Au2PdSn (space group F-43m) | r2SCAN meta-GGA | states at the Fermi level per eV per atom of its element (Au 5d) 0.11 | states at the Fermi level per eV per atom of its element (Pd 4d) 0.33 | states at the Fermi level per eV per atom of its element (Sn 5s) 0.25 | states at the Fermi level per eV per atom of its element (Sn 5p) 0.39
tetragonal LiSc₃Ru₂ (space group P4/mmm), 99Ru Mössbauer parameters | r2SCAN meta-GGA | isomer shift against Ru metal (Ru) -0.04 mm/s | quadrupole coupling (Ru) 0.36 mm/s | field gradient Vzz (Ru) 4.59 ×10²¹ V/m² | field gradient's asymmetry (Ru) 0.00
Ca2InRuO6 (space group C2/m) | r2SCAN meta-GGA | nearest neighbours (Ru–O) 1.95 Å | nearest neighbours (In–O) 2.13 Å | nearest neighbours (Ca–O) 2.31 Å
rhombohedral SrZn(SeO₄)₂ (space group R3̄) | r2SCAN shifted to the HSE06 gap | refractive index at long wavelengths 1.80 | electronic permittivity 3.23 | refractive index at 589 nm 1.82 | birefringence at long wavelengths 0.048 | birefringence at 589 nm 0.051 | Abbe number 50